DFT results

MgSbF$_{5}$ (P2$_{1}$/c, no. 14) by G0W0@r2SCAN -> calculated G₀W₀ quasiparticle band gap 7.64 eV